Relaxed structures from a DFT study of these cases:
- bis(ethylcyclopentadienyl)ruthenium adsorbed on a full inhibitor layer of 1,2-ethanedithiol (bound by ethanedithiol + NH2* → C2H5S2* + NH3; 3.4 per nm²) on amorphous Si3N4 with 4.3 NH2 and 4.3 NH per nm²
- the reaction [C2H4S2]H* + Ru(EtCp)2 → [C2H4S2]Ru(EtCp)* + EtCpH (Ru(EtCp)2 = bis(ethylcyclopentadienyl)ruthenium) at a full inhibitor layer of 1,2-ethanedithiol (bound by ethanedithiol + NH2* → C2H5S2* + NH3; 3.4 per nm²) on amorphous Si3N4 with 4.3 NH2 and 4.3 NH per nm²
- the reaction N-H* + Ru(EtCp)2 → N-Ru(EtCp)* + EtCpH (Ru(EtCp)2 = bis(ethylcyclopentadienyl)ruthenium) at a full inhibitor layer of 1,2-ethanedithiol (bound by ethanedithiol + NH2* → C2H5S2* + NH3; 3.4 per nm²) on amorphous Si3N4 with 4.3 NH2 and 4.3 NH per nm²
- bis(ethylcyclopentadienyl)ruthenium adsorbed on a full inhibitor layer of 1,2-ethanedithiol (bound by ethanedithiol + NH2* → C2H5S2* + NH3; 3.4 per nm²), less one molecule per cell, on amorphous Si3N4 with 4.3 NH2 and 4.3 NH per nm²
- the reaction [C2H4S2]H* + Ru(EtCp)2 → [C2H4S2]Ru(EtCp)* + EtCpH (Ru(EtCp)2 = bis(ethylcyclopentadienyl)ruthenium) at a full inhibitor layer of 1,2-ethanedithiol (bound by ethanedithiol + NH2* → C2H5S2* + NH3; 3.4 per nm²), less one molecule per cell, on amorphous Si3N4 with 4.3 NH2 and 4.3 NH per nm²
- the reaction N-H* + Ru(EtCp)2 → N-Ru(EtCp)* + EtCpH (Ru(EtCp)2 = bis(ethylcyclopentadienyl)ruthenium) at a full inhibitor layer of 1,2-ethanedithiol (bound by ethanedithiol + NH2* → C2H5S2* + NH3; 3.4 per nm²), less one molecule per cell, on amorphous Si3N4 with 4.3 NH2 and 4.3 NH per nm²

They can include metastable forms and reference structures, such as a clean host or a free molecule. Learned potentials proposed many of the starting structures, and made any amorphous part.

A slab (C15H48N42RuS8Si31), relaxed in r2SCAN+rVV10 with the first 39 atoms held:
145
Lattice="10.7284 0 0 0.5929 10.8538 0 0 0 32.5" pbc="T T F"
H 2.188 4.547 6
H 5.754 2.33 6.18
H 10.494 4.261 6.169
H 3.997 7.335 6.398
H 6.981 8.052 6.418
H 3.483 2.948 6.589
H 6.258 10.457 6.727
H 5.228 4.859 6.786
Si 1.007 4.577 6.898
H 1.956 8.568 7.009
H 10.335 1.802 7.179
N 3.734 6.919 7.282
Si 5.192 1.868 7.478
N 3.711 2.662 7.536
N 8.811 6.255 7.483
H 2.967 10.382 7.474
N 5.474 0.144 7.553
H 8.732 0.884 7.606
H 11.187 8.916 7.608
N 0.959 6.191 7.706
Si 7.428 7.49 7.714
N 8.138 0.096 7.828
Si 4.791 5.75 7.882
Si 2.231 7.385 7.867
N 10.335 8.554 8.019
N 1.193 3.546 8.275
Si 10.277 6.88 8.401
N 3.258 10.443 8.433
Si 10.619 2.415 8.501
N 6.178 6.616 8.522
Si 6.697 0.455 8.707
N 6.376 2.136 8.839
Si 2.889 3.427 8.774
Si 9.291 9.658 8.783
Si 8.696 4.95 8.914
N 7.897 8.588 8.904
N 9.094 3.269 8.985
N 3.942 4.813 9.137
N 2.371 7.853 9.543
Si 2.251 0.798 9.607
N 0.533 1.147 9.567
Si 3.472 9.26 9.641
Si 7.485 3.036 9.849
N 9.801 5.96 9.781
N 7.275 4.75 9.897
N 3.059 2.275 10.008
N 4.977 8.637 9.989
Si 6.622 8.935 10.011
Si 6.419 6.212 10.222
N 7.108 10.535 10.34
N 9.649 10.526 10.299
Si 3.938 5.088 10.825
N 3.396 10.569 10.795
Si 10.526 0.256 10.902
Si 2.004 7.094 11.115
N 6.967 7.646 11.143
N 5.014 6.281 11.234
N 2.329 5.356 11.298
Si 10.059 5.771 11.441
N 7.744 2.475 11.491
Si 8.445 10.279 11.485
Si 3.637 2.45 11.626
N 4.642 3.787 11.647
Si 4.767 7.955 11.637
N 0.963 9.684 11.623
N 0.416 7.046 11.737
N 10.559 4.145 11.849
N 3.082 8.04 12.119
N 4.714 1.237 12.172
N 10.443 1.374 12.269
Si 9.421 2.813 12.303
N 8.994 8.823 12.324
Si 4.311 10.695 12.251
Si 1.47 4.302 12.4
Si 6.415 1.702 12.516
N 8.728 6.024 12.484
Si 10.678 8.543 12.469
N 2.205 2.726 12.612
H 4.944 4.079 12.573
Si 7.931 7.501 12.551
N 5.223 9.299 12.674
N 7.258 0.251 12.859
Si 2.108 9.341 12.905
H 6.181 9.572 12.868
H 8.556 5.255 13.133
Si 1.237 1.394 13.223
N 2.902 10.846 13.307
N 8.983 3.39 13.849
H 8.158 10.802 13.77
N 0.881 8.689 13.903
S 6.068 2.758 14.391
H 8.258 2.959 14.409
H 9.765 3.67 14.433
S 6.861 7.533 14.429
S 1.576 5.285 14.459
H 5.006 0.577 14.643
H 3.131 3.446 14.628
H 9.289 0.948 14.922
H 7.51 5.289 15.025
H 4.296 9.121 14.995
H 3.86 4.977 15.096
S 0.742 1.894 15.235
C 2.981 4.349 15.218
H 8.895 6.383 15.184
C 5.282 1.379 15.328
Ru 1.935 7.567 15.294
C 7.825 6.272 15.372
H 10.977 10.614 15.639
C 10.07 0.805 15.673
C 3.659 8.684 15.749
H 4.366 1.762 15.777
H 7.182 0.555 15.922
H 4.578 6.664 16.008
H 2.195 10.301 16.187
C 3.811 7.363 16.301
C 6.253 0.892 16.384
C 2.547 9.303 16.393
H 6.197 9.464 16.492
C 2.739 3.996 16.685
H 2.299 3.005 16.777
C 7.532 6.417 16.854
C 9.552 1.228 17.038
H 9.065 2.204 16.967
H 6.469 6.557 17.05
H 6.503 1.706 17.067
H 2.04 4.681 17.158
H 7.131 4.14 17.324
C 2.784 7.171 17.261
H 8.056 7.273 17.281
C 1.954 8.347 17.278
H 8.832 0.489 17.396
S 6.184 10.422 17.438
H 10.498 6.688 17.538
H 10.789 9.224 17.63
S 4.259 3.871 17.682
H 4.577 5.176 17.722
S 8.106 4.954 17.777
H 2.634 6.31 17.886
C 0.743 8.531 18.131
S 0.185 1.351 18.255
C 10.754 7.226 18.455
H 9.839 7.415 19.017
H 0.645 6.563 19.061
H 1.044 9.035 19.057
H 10.117 1.569 19.314

A slab (C22H58N42RuS8Si31), relaxed in r2SCAN+rVV10 with the first 39 atoms held:
162
Lattice="10.7284 0 0 0.5929 10.8538 0 0 0 32.5" pbc="T T F"
H 2.188 4.547 6
H 5.754 2.33 6.18
H 10.494 4.261 6.169
H 3.997 7.335 6.398
H 6.981 8.052 6.418
H 3.483 2.948 6.589
H 6.258 10.457 6.727
H 5.228 4.859 6.786
Si 1.007 4.577 6.898
H 1.956 8.568 7.009
H 10.335 1.802 7.179
N 3.734 6.919 7.282
Si 5.192 1.868 7.478
N 3.711 2.662 7.536
N 8.811 6.255 7.483
H 2.967 10.382 7.474
N 5.474 0.144 7.553
H 8.732 0.884 7.606
H 11.187 8.916 7.608
N 0.959 6.191 7.706
Si 7.428 7.49 7.714
N 8.138 0.096 7.828
Si 4.791 5.75 7.882
Si 2.231 7.385 7.867
N 10.335 8.554 8.019
N 1.193 3.546 8.275
Si 10.277 6.88 8.401
N 3.258 10.443 8.433
Si 10.619 2.415 8.501
N 6.178 6.616 8.522
Si 6.697 0.455 8.707
N 6.376 2.136 8.839
Si 2.889 3.427 8.774
Si 9.291 9.658 8.783
Si 8.696 4.95 8.914
N 7.897 8.588 8.904
N 9.094 3.269 8.985
N 3.942 4.813 9.137
N 2.371 7.853 9.543
Si 2.253 0.797 9.613
N 0.536 1.147 9.573
Si 3.479 9.261 9.639
Si 7.489 3.032 9.846
N 9.797 5.956 9.776
N 7.274 4.742 9.894
N 3.079 2.26 9.992
N 4.982 8.656 10.047
Si 6.646 8.914 10.043
Si 6.424 6.202 10.219
N 7.107 10.528 10.347
N 9.649 10.528 10.317
Si 3.931 5.09 10.821
N 3.399 10.565 10.81
Si 10.525 0.278 10.919
Si 1.969 7.068 11.098
N 7.04 7.588 11.1
N 5.007 6.287 11.233
N 2.311 5.341 11.281
Si 10.038 5.762 11.435
N 7.761 2.468 11.483
Si 8.431 10.316 11.509
Si 3.663 2.448 11.606
N 4.66 3.786 11.601
Si 4.707 7.938 11.644
N 0.952 9.698 11.643
N 11.102 7.078 11.683
N 10.523 4.115 11.786
N 3.032 7.991 12.143
N 4.737 1.246 12.197
N 10.489 1.374 12.299
Si 9.426 2.789 12.294
Si 4.357 10.694 12.251
Si 1.43 4.259 12.358
Si 10.632 8.557 12.422
N 8.952 8.844 12.358
Si 6.443 1.726 12.55
H 5.032 4.057 12.508
N 8.75 6.027 12.525
N 2.231 2.712 12.568
Si 7.909 7.488 12.561
N 5.255 9.27 12.656
N 7.393 0.359 12.899
Si 2.124 9.342 12.861
H 8.608 5.265 13.184
Si 1.291 1.416 13.261
N 2.932 10.816 13.332
H 5.216 9.085 13.657
H 7.913 10.655 13.741
N 9.029 3.338 13.869
H 3.48 6.186 13.935
N 0.859 8.73 13.881
H 3.599 4.425 14.185
S 6.126 2.926 14.341
S 1.32 5.188 14.29
H 8.395 2.799 14.446
H 9.869 3.519 14.414
S 6.787 7.481 14.405
C 3.131 5.347 14.541
H 1.034 7.958 14.519
H 3.892 1.996 14.602
H 9.295 0.488 14.698
H 7.572 5.193 14.706
H 5.495 0.033 14.771
C 4.79 2.025 15.217
S 0.999 1.992 15.31
C 7.393 6.04 15.361
C 5.228 0.639 15.638
H 3.659 10.532 15.61
H 9.497 6.523 15.659
H 9.858 8.984 15.65
H 1.317 10.448 15.66
C 9.484 0.464 15.771
C 0.244 0.495 16.046
C 3.498 5.549 15.993
H 4.589 5.616 16.022
H 6.545 5.765 15.987
H 4.571 2.645 16.089
H 8.988 1.329 16.219
C 8.594 6.322 16.239
H 6.116 0.683 16.271
H 9.729 4.224 16.524
S 9.258 9.856 16.479
H 3.191 4.684 16.583
S 4.571 10.594 16.601
S 2.755 7.065 16.658
H 8.408 7.175 16.894
H 5.558 7.713 17.018
H 0.451 0.569 17.115
S 8.914 4.906 17.348
H 1.194 4.486 17.609
H 0.512 7.029 17.782
H 5.331 5.173 18.028
C 5.466 7.431 18.056
H 1.507 9.424 18.413
H 2.611 3.931 18.498
C 1.523 4.025 18.541
H 1.097 3.021 18.6
C 5.3 6.098 18.583
C 0.652 7.324 18.819
Ru 3.457 7.243 18.991
C 1.581 8.509 18.985
C 5.413 8.344 19.129
H 5.494 9.416 19.051
H 10.386 7.505 19.264
C 1.459 6.324 19.628
C 1.114 4.872 19.741
H 10.754 4.799 19.871
C 5.139 6.193 19.989
C 5.187 7.587 20.319
C 2.193 8.426 20.255
H 6.982 4.193 20.38
H 4.467 4.243 20.484
H 1.568 4.461 20.65
C 2.12 7.049 20.653
H 2.664 9.229 20.805
C 5.062 5.042 20.936
C 6.46 4.52 21.281
H 5.075 7.99 21.316
H 2.515 6.632 21.569
H 7.062 5.302 21.747
H 4.544 5.346 21.849
H 6.402 3.676 21.969

A slab (C15H48N42RuS8Si31), relaxed in r2SCAN+rVV10 with the first 39 atoms held:
145
Lattice="10.7284 0 0 0.5929 10.8538 0 0 0 32.5" pbc="T T F"
H 2.188 4.547 6
H 5.754 2.33 6.18
H 10.494 4.261 6.169
H 3.997 7.335 6.398
H 6.981 8.052 6.418
H 3.483 2.948 6.589
H 6.258 10.457 6.727
H 5.228 4.859 6.786
Si 1.007 4.577 6.898
H 1.956 8.568 7.009
H 10.335 1.802 7.179
N 3.734 6.919 7.282
Si 5.192 1.868 7.478
N 3.711 2.662 7.536
N 8.811 6.255 7.483
H 2.967 10.382 7.474
N 5.474 0.144 7.553
H 8.732 0.884 7.606
H 11.187 8.916 7.608
N 0.959 6.191 7.706
Si 7.428 7.49 7.714
N 8.138 0.096 7.828
Si 4.791 5.75 7.882
Si 2.231 7.385 7.867
N 10.335 8.554 8.019
N 1.193 3.546 8.275
Si 10.277 6.88 8.401
N 3.258 10.443 8.433
Si 10.619 2.415 8.501
N 6.178 6.616 8.522
Si 6.697 0.455 8.707
N 6.376 2.136 8.839
Si 2.889 3.427 8.774
Si 9.291 9.658 8.783
Si 8.696 4.95 8.914
N 7.897 8.588 8.904
N 9.094 3.269 8.985
N 3.942 4.813 9.137
N 2.371 7.853 9.543
Si 2.255 0.798 9.614
N 0.538 1.151 9.574
Si 3.477 9.262 9.642
Si 7.487 3.032 9.849
N 9.801 5.951 9.775
N 7.274 4.743 9.895
N 3.08 2.263 9.995
N 4.98 8.657 10.048
Si 6.643 8.913 10.041
Si 6.423 6.203 10.22
N 7.104 10.528 10.344
N 9.648 10.537 10.314
Si 3.934 5.089 10.82
N 3.404 10.568 10.811
Si 10.524 0.282 10.916
Si 1.969 7.07 11.094
N 7.033 7.59 11.101
N 5.006 6.287 11.235
N 2.312 5.342 11.27
Si 10.04 5.764 11.436
N 7.756 2.469 11.489
Si 8.428 10.318 11.504
Si 3.663 2.448 11.61
N 4.659 3.788 11.614
Si 4.702 7.939 11.646
N 0.96 9.703 11.632
N 11.103 7.08 11.68
N 10.534 4.126 11.809
N 3.026 7.99 12.139
N 4.735 1.245 12.202
N 10.483 1.38 12.299
Si 9.424 2.798 12.302
N 8.953 8.842 12.333
Si 4.356 10.69 12.256
Si 1.445 4.27 12.359
Si 10.63 8.567 12.399
H 5.018 4.063 12.525
N 8.748 6.027 12.516
Si 6.44 1.714 12.557
N 2.233 2.721 12.577
Si 7.91 7.49 12.557
N 5.243 9.261 12.673
N 7.386 0.347 12.9
Si 2.121 9.338 12.87
H 8.574 5.258 13.162
Si 1.284 1.422 13.255
N 2.925 10.822 13.331
H 3.696 5.843 13.739
H 5.143 9.05 13.667
H 7.909 10.649 13.748
N 9.002 3.364 13.86
N 0.827 8.754 13.868
S 1.418 5.265 14.279
H 8.366 2.839 14.446
S 6.128 2.861 14.393
H 9.811 3.596 14.429
S 6.827 7.504 14.413
H 3.881 1.966 14.548
H 1 7.997 14.52
H 3.579 4.273 14.565
C 3.228 5.306 14.568
H 9.207 0.763 14.664
H 7.497 5.196 14.828
H 5.948 10.784 14.988
H 9.658 6.443 15.13
C 4.732 2.011 15.223
S 0.98 2.013 15.293
H 9.629 9.203 15.35
C 7.532 6.123 15.394
H 1.148 10.484 15.583
H 3.456 10.76 15.592
C 9.381 0.631 15.731
C 5.08 0.641 15.769
S 3.499 7.799 15.84
C 3.602 5.966 15.88
C 8.924 6.388 15.935
C 0.139 0.546 16.006
H 4.466 2.685 16.042
H 4.643 5.712 16.094
H 6.818 6.024 16.217
H 8.933 1.478 16.255
S 9.052 10.01 16.257
H 10.542 4.673 16.388
H 5.906 0.68 16.478
H 8.956 7.324 16.491
H 2.986 5.591 16.701
S 4.236 10.822 16.703
H 0.359 0.565 17.074
S 9.441 5.043 17.071
Ru 4.654 8.694 17.547
H 7.289 7.536 17.938
H 1.987 6.951 18.331
C 6.415 7.877 18.472
H 5.144 6.033 18.634
C 5.28 7.084 18.839
H 6.933 10.015 18.866
C 6.234 9.201 18.979
H 2.766 5.625 19.21
C 2.22 6.564 19.325
C 4.349 7.948 19.514
C 4.965 9.247 19.615
H 1.282 6.339 19.833
C 3.029 7.587 20.112
H 4.506 10.112 20.07
H 2.447 8.505 20.231
H 3.214 7.21 21.126

A slab (C20H55N43RuS6Si31), relaxed in r2SCAN+rVV10 with the first 39 atoms held:
156
Lattice="10.7284 0 0 0.5929 10.8538 0 0 0 30" pbc="T T F"
H 2.188 4.547 6
H 5.754 2.33 6.18
H 10.494 4.261 6.169
H 3.997 7.335 6.398
H 6.981 8.052 6.417
H 3.483 2.948 6.589
H 6.258 10.457 6.727
H 5.228 4.859 6.786
Si 1.007 4.577 6.898
H 1.956 8.568 7.009
H 10.335 1.802 7.178
N 3.734 6.919 7.282
Si 5.192 1.868 7.478
N 3.711 2.662 7.536
N 8.811 6.255 7.483
H 2.967 10.382 7.474
N 5.474 0.144 7.553
H 8.732 0.884 7.606
H 11.187 8.916 7.608
N 0.959 6.191 7.706
Si 7.428 7.49 7.714
N 8.138 0.096 7.828
Si 4.791 5.75 7.882
Si 2.231 7.385 7.867
N 10.335 8.554 8.019
N 1.193 3.546 8.275
Si 10.277 6.88 8.401
N 3.258 10.443 8.433
Si 10.619 2.415 8.501
N 6.178 6.616 8.522
Si 6.697 0.455 8.707
N 6.376 2.136 8.839
Si 2.889 3.427 8.774
Si 9.291 9.658 8.783
Si 8.696 4.95 8.914
N 7.897 8.588 8.904
N 9.094 3.269 8.985
N 3.942 4.813 9.137
N 2.371 7.853 9.543
Si 2.258 0.797 9.615
N 0.537 1.144 9.567
Si 3.486 9.26 9.631
Si 7.496 3.028 9.842
N 9.8 5.956 9.779
N 7.275 4.741 9.896
N 3.067 2.269 10.008
N 4.984 8.638 10.027
Si 6.644 8.915 10.043
Si 6.423 6.199 10.216
N 7.1 10.531 10.345
N 9.641 10.529 10.317
Si 3.925 5.092 10.822
N 3.427 10.562 10.797
Si 10.519 0.279 10.906
Si 1.969 7.068 11.1
N 7.043 7.584 11.098
N 5.009 6.285 11.237
N 2.301 5.338 11.28
Si 10.041 5.765 11.439
N 7.781 2.463 11.466
Si 8.421 10.337 11.515
Si 3.653 2.448 11.631
N 4.636 3.791 11.608
Si 4.7 7.939 11.631
N 0.962 9.7 11.618
N 11.105 7.078 11.701
N 10.519 4.124 11.811
N 3.035 7.989 12.142
N 4.736 1.264 12.239
Si 4.374 10.701 12.245
N 10.478 1.372 12.284
Si 9.42 2.785 12.285
Si 1.43 4.256 12.368
Si 10.64 8.575 12.413
N 8.956 8.857 12.362
H 5.085 4.034 12.484
N 8.765 6.044 12.538
Si 7.916 7.501 12.549
Si 6.447 1.768 12.557
N 2.216 2.71 12.603
N 5.276 9.274 12.613
Si 2.137 9.354 12.843
N 7.384 0.384 12.904
H 8.541 5.277 13.167
Si 1.272 1.387 13.255
N 2.943 10.822 13.294
H 5.416 9.137 13.612
H 7.845 10.666 13.73
N 6.201 2.816 13.885
N 8.99 3.302 13.881
N 0.871 8.762 13.866
H 6.816 3.573 14.135
H 3.755 5.32 14.203
S 1.347 5.194 14.316
H 8.468 2.632 14.432
H 5.354 2.8 14.431
H 9.824 3.551 14.412
S 6.777 7.417 14.39
H 1.029 7.984 14.497
H 9.479 0.697 14.679
H 3.198 3.722 14.756
C 3.053 4.798 14.861
H 9.586 8.244 15.078
H 8.506 5.925 15.237
S 0.815 1.789 15.303
H 4.06 10.115 15.373
C 10.053 0.749 15.605
C 8.023 6.83 15.61
H 7.005 1.365 15.893
H 5.572 5.574 15.916
H 10.952 10.589 15.867
C 9.036 7.9 15.953
C 3.28 5.221 16.296
C 4.107 9.519 16.272
H 3.136 6.293 16.436
H 8.546 8.778 16.379
H 10.83 6.418 16.455
H 7.441 6.567 16.496
H 9.176 2.477 16.6
H 1.943 9.047 16.635
C 9.253 1.396 16.728
S 4.968 4.771 16.813
H 6.285 9.465 16.779
S 7.576 0.708 16.925
C 2.974 8.974 16.95
H 2.61 4.688 16.973
C 5.273 9.187 17.029
S 10.212 7.338 17.223
H 3.427 2.313 17.29
H 9.736 1.223 17.69
C 3.445 8.309 18.125
C 3.31 1.746 18.202
C 4.872 8.438 18.184
H 1.106 1.416 18.293
Ru 3.953 10.419 18.254
H 7.679 8.616 18.525
C 2.078 1.262 18.733
H 2.834 7.784 18.846
H 5.411 1.535 18.94
H 6 6.809 18.937
C 4.36 1.326 19.072
C 5.771 7.843 19.222
H 0.836 9.747 19.255
C 7.067 8.616 19.43
H 6.86 9.657 19.685
H 10.222 0.385 19.842
C 2.353 0.527 19.931
C 3.771 0.576 20.135
C 0.643 10.349 20.146
H 5.219 7.78 20.165
H 7.666 8.169 20.224
H 10.726 9.777 20.814
C 1.948 10.728 20.837
H 4.297 0.127 20.965
H 2.409 9.838 21.275
H 1.138 0.548 21.675

A slab (C20H55N43RuS6Si31), relaxed in r2SCAN+rVV10 with the first 39 atoms held:
156
Lattice="10.7284 0 0 0.5929 10.8538 0 0 0 30" pbc="T T F"
H 2.188 4.547 6
H 5.754 2.33 6.18
H 10.494 4.261 6.169
H 3.997 7.335 6.398
H 6.981 8.052 6.417
H 3.483 2.948 6.589
H 6.258 10.457 6.727
H 5.228 4.859 6.786
Si 1.007 4.577 6.898
H 1.956 8.568 7.009
H 10.335 1.802 7.178
N 3.734 6.919 7.282
Si 5.192 1.868 7.478
N 3.711 2.662 7.536
N 8.811 6.255 7.483
H 2.967 10.382 7.474
N 5.474 0.144 7.553
H 8.732 0.884 7.606
H 11.187 8.916 7.608
N 0.959 6.191 7.706
Si 7.428 7.49 7.714
N 8.138 0.096 7.828
Si 4.791 5.75 7.882
Si 2.231 7.385 7.867
N 10.335 8.554 8.019
N 1.193 3.546 8.275
Si 10.277 6.88 8.401
N 3.258 10.443 8.433
Si 10.619 2.415 8.501
N 6.178 6.616 8.522
Si 6.697 0.455 8.707
N 6.376 2.136 8.839
Si 2.889 3.427 8.774
Si 9.291 9.658 8.783
Si 8.696 4.95 8.914
N 7.897 8.588 8.904
N 9.094 3.269 8.985
N 3.942 4.813 9.137
N 2.371 7.853 9.543
Si 2.259 0.797 9.614
N 0.538 1.138 9.557
Si 3.485 9.261 9.631
Si 7.5 3.027 9.842
N 9.797 5.958 9.779
N 7.275 4.74 9.896
N 3.07 2.265 10.003
N 4.982 8.635 10.014
Si 6.642 8.92 10.041
Si 6.423 6.197 10.216
N 7.1 10.533 10.343
N 9.643 10.529 10.318
Si 3.926 5.089 10.826
N 3.426 10.562 10.803
Si 10.524 0.279 10.901
Si 1.965 7.065 11.099
N 7.038 7.588 11.099
N 5.011 6.284 11.24
N 2.301 5.337 11.286
Si 10.036 5.762 11.44
N 7.794 2.459 11.462
Si 8.42 10.351 11.514
Si 3.649 2.448 11.631
N 4.63 3.788 11.604
Si 4.701 7.939 11.62
N 0.961 9.699 11.622
N 11.099 7.078 11.7
N 10.513 4.124 11.808
N 3.037 7.987 12.136
N 4.735 1.269 12.25
N 10.493 1.371 12.269
Si 9.435 2.772 12.292
Si 4.378 10.704 12.251
Si 1.428 4.243 12.362
Si 10.638 8.575 12.414
N 8.956 8.869 12.366
H 5.117 3.989 12.477
N 8.754 6.047 12.532
Si 7.918 7.514 12.543
Si 6.452 1.789 12.554
N 2.209 2.699 12.595
N 5.275 9.277 12.591
Si 2.136 9.344 12.84
N 7.375 0.396 12.905
H 8.518 5.312 13.19
Si 1.275 1.368 13.26
N 2.946 10.81 13.309
H 5.594 9.153 13.548
H 7.802 10.672 13.718
N 6.193 2.933 13.797
N 9.058 3.229 13.912
N 0.872 8.734 13.87
H 6.983 3.443 14.171
H 3.694 5.116 14.207
S 1.28 5.148 14.315
H 9.825 3.702 14.383
S 6.876 7.452 14.446
H 1.068 7.911 14.433
H 8.711 2.509 14.537
H 5.525 2.709 14.52
C 2.956 4.801 14.952
H 8.884 9.632 15.037
H 3.041 3.719 15.1
H 9.203 7.135 15.091
S 0.715 1.637 15.321
H 4.125 7.483 15.285
H 3.676 0.922 15.445
C 8.339 7.608 15.564
H 2.269 10.31 15.707
C 8.623 9.056 15.925
C 1.734 0.413 16.226
S 3.121 7.33 16.171
H 10.967 9.115 16.159
C 3.21 5.515 16.265
C 3.17 0.851 16.41
H 8.089 7.023 16.45
H 7.753 9.51 16.404
H 9.773 4.919 16.494
H 6.342 1.011 16.61
H 4.192 5.233 16.649
H 8.971 1.621 16.65
H 3.209 1.828 16.895
C 6.771 1.963 16.887
C 8.162 2.29 16.911
H 2.461 5.237 17.01
H 4.198 9.425 17.029
S 10.007 9.211 17.099
H 1.235 0.313 17.191
C 6.045 3.113 17.33
C 8.31 3.646 17.36
H 4.974 3.181 17.451
C 9.595 4.407 17.45
S 4.676 10.583 17.528
H 10.418 3.692 17.552
C 6.991 4.147 17.62
H 6.75 5.135 17.986
H 10.545 1.521 18.535
H 8.884 6.201 18.463
C 9.647 5.428 18.579
H 10.611 5.94 18.599
Ru 7.361 2.43 18.922
C 0.187 1.245 19.524
H 9.481 4.943 19.542
H 0.018 0.173 19.648
H 1.266 1.412 19.558
H 8.965 10.701 19.781
H 5.756 0.352 20.182
C 7.959 0.762 20.18
C 6.572 1.028 20.391
H 10.462 3.111 20.505
C 8.71 1.919 20.57
C 10.201 2.053 20.599
C 6.452 2.352 20.908
C 7.767 2.899 21.017
H 5.532 2.852 21.171
H 8.015 3.884 21.383
H 10.56 1.739 21.588

A slab (C20H55N43RuS6Si31), relaxed in r2SCAN+rVV10 with the first 39 atoms held:
156
Lattice="10.7284 0 0 0.5929 10.8538 0 0 0 30" pbc="T T F"
H 2.188 4.547 6
H 5.754 2.33 6.18
H 10.494 4.261 6.169
H 3.997 7.335 6.398
H 6.981 8.052 6.418
H 3.483 2.948 6.589
H 6.258 10.457 6.727
H 5.228 4.859 6.786
Si 1.007 4.577 6.898
H 1.956 8.568 7.009
H 10.335 1.802 7.178
N 3.734 6.919 7.282
Si 5.192 1.868 7.478
N 3.711 2.662 7.536
N 8.811 6.255 7.483
H 2.967 10.382 7.474
N 5.474 0.144 7.553
H 8.732 0.884 7.606
H 11.187 8.916 7.608
N 0.959 6.191 7.706
Si 7.428 7.49 7.714
N 8.138 0.096 7.828
Si 4.791 5.75 7.882
Si 2.231 7.385 7.867
N 10.335 8.554 8.019
N 1.193 3.546 8.275
Si 10.277 6.88 8.401
N 3.258 10.443 8.433
Si 10.619 2.415 8.501
N 6.178 6.616 8.522
Si 6.697 0.455 8.707
N 6.376 2.136 8.839
Si 2.889 3.427 8.774
Si 9.291 9.658 8.783
Si 8.696 4.95 8.914
N 7.897 8.588 8.904
N 9.094 3.269 8.985
N 3.942 4.813 9.137
N 2.371 7.853 9.543
Si 2.261 0.798 9.614
N 0.54 1.139 9.555
Si 3.483 9.261 9.631
Si 7.498 3.029 9.841
N 9.803 5.95 9.78
N 7.274 4.74 9.893
N 3.067 2.268 10.007
N 4.981 8.637 10.014
Si 6.64 8.921 10.038
Si 6.423 6.198 10.216
N 7.099 10.534 10.341
N 9.643 10.532 10.314
Si 3.926 5.087 10.826
N 3.426 10.563 10.801
Si 10.524 0.279 10.893
Si 1.965 7.067 11.098
N 7.033 7.592 11.095
N 5.009 6.284 11.237
N 2.303 5.34 11.291
Si 10.037 5.767 11.444
N 7.791 2.471 11.467
Si 8.42 10.352 11.51
Si 3.646 2.448 11.635
N 4.63 3.788 11.614
Si 4.702 7.94 11.618
N 0.967 9.708 11.623
N 11.098 7.085 11.693
N 10.519 4.138 11.853
N 3.036 7.988 12.135
N 4.734 1.267 12.249
Si 4.377 10.702 12.249
N 10.486 1.377 12.255
Si 9.433 2.778 12.292
Si 1.441 4.259 12.39
Si 10.639 8.583 12.404
N 8.957 8.872 12.354
H 5.079 4.001 12.505
N 8.736 6.046 12.513
Si 7.912 7.522 12.538
Si 6.451 1.789 12.554
N 2.207 2.699 12.606
N 5.276 9.273 12.597
Si 2.139 9.344 12.847
N 7.377 0.396 12.902
Si 1.256 1.366 13.248
H 8.531 5.332 13.202
N 2.947 10.816 13.306
H 5.527 9.134 13.572
H 7.783 10.657 13.702
N 6.195 2.91 13.828
N 9.05 3.195 13.925
H 3.658 5.91 13.856
N 0.869 8.731 13.862
H 6.997 3.45 14.134
S 1.409 5.195 14.344
H 9.811 3.649 14.422
H 1.048 7.892 14.407
H 8.706 2.439 14.506
H 3.621 4.247 14.491
S 6.923 7.479 14.46
H 5.679 2.548 14.622
C 3.221 5.258 14.617
H 3.482 1.813 14.878
H 9.306 7.143 14.852
H 8.895 9.611 15.22
S 0.608 1.551 15.29
C 8.474 7.499 15.464
H 2.78 10.669 15.825
C 3.313 1.65 15.943
C 3.591 5.766 15.998
C 8.755 8.882 16.019
H 11.079 9.281 16.023
H 5.29 10.565 15.967
H 4.677 5.698 16.103
C 2.051 0.84 16.169
H 8.322 6.778 16.264
S 3.227 7.523 16.315
H 3.241 2.627 16.427
H 1.91 7.389 16.574
S 4.801 0.864 16.657
H 8.861 3.253 16.705
H 7.934 9.215 16.657
H 6.223 3.848 16.802
H 3.135 5.168 16.789
S 10.271 8.907 17.039
H 1.774 0.829 17.224
C 8.411 4.083 17.231
H 10.974 5.713 17.227
C 7.017 4.399 17.285
H 0.315 4.136 17.985
C 9.133 5.047 18.006
C 10.622 5.14 18.097
C 6.865 5.564 18.102
H 5.936 6.063 18.338
H 10.319 1.972 18.41
C 8.167 5.958 18.549
H 8.287 0.531 18.645
H 0.016 0.275 18.687
C 10.287 1.156 19.137
H 8.386 6.81 19.175
Ru 7.724 3.957 19.296
C 0.41 5.796 19.37
H 1.502 5.8 19.389
H 10.809 6.834 19.437
C 8.848 0.85 19.529
H 6 1.614 19.609
H 0.16 1.447 20.001
C 6.716 2.218 20.147
C 8.13 1.992 20.176
H 9.431 10.849 20.219
H 10.777 5.266 20.253
C 6.422 3.364 20.947
C 8.702 3.01 21.005
H 5.442 3.783 21.123
H 9.749 3.114 21.244
C 7.652 3.856 21.476
H 7.768 4.71 22.126
